DFT results

| Crystal | Space group | Functional | Formation energy from the elements [eV/atom] |
|---|---|---|---|
| CuPdHfSi2 | I-4m2 | LAK | -0.49 |
| Bi2Sn2Te5 | Cm | r2SCAN | -0.22 |